Computed values

| Formula | Symmetry | Functional | Logarithmic volume derivative of the magnetic moment | Bulk modulus [GPa] |
|---|---|---|---|---|
| BaCo2P4 | I4/mmm, No. 139 | r²SCAN | 4.18 | 109 |
| Mn2CrV3(PO4)6 | P1, No. 1 | r2SCAN+U | 0.16 | 143 |